First-principles data

Within r2SCAN+U, F2O4Ru2V (Pc) is found to have a net magnetic moment μ of 0.22 μB per atom.
C2Pb7 (P21/m) was studied in DFT (r2SCAN), where its net magnetic moment μ equals 0.00 μB per atom.